Computed values

## SrTiO3 in the amorphous state, reaction Ti-O + NH3 → Ti-NH2 + H-O of one molecule with one Ti-O bond, Ti–O scission at a site chosen as representative, 1.83 Å bond, target Ti bound to 5 O, leaving-group O shared by 2 Ti and 2 Sr at 90°, 94° and 129° to the cleaved bond
r2SCAN+rVV10 results
remark: barely checked against measurements; a learned potential made the glass; other bonds change too; probably about 0.2 eV too low, to judge by coupled cluster on molecules; the search is unsure in glasses with a metal; the attacked bond doesn't fully break
transition-state energy (relative to the free gas and the empty glass): 1.70 eV